First-principles data

With PBEsol + transition-state theory with r2SCAN vibrations, we obtain for intermetallic Al6Re [#63] (stoichiometric composition) (remark: the same calculation in r2SCAN missed its lab check on diffusion in compounds; a lower path may exist) a local Arrhenius slope at 300 °C, as an activation energy, of the net-transport (not tracer) diffusivity of Re in the b direction of 3.95 eV, a base-10 logarithm of the net-transport diffusion coefficient of rhenium along [010], as distinct from its tracer value, in cm²/s at 100 °C of -51.9, a base-10 logarithm of the net-transport diffusion coefficient of rhenium along [010], as distinct from its tracer value, in cm²/s at 300 °C of -33.3 and a base-10 logarithm of the net-transport diffusion coefficient of rhenium along [010], as distinct from its tracer value, in cm²/s at 400 °C of -28.2.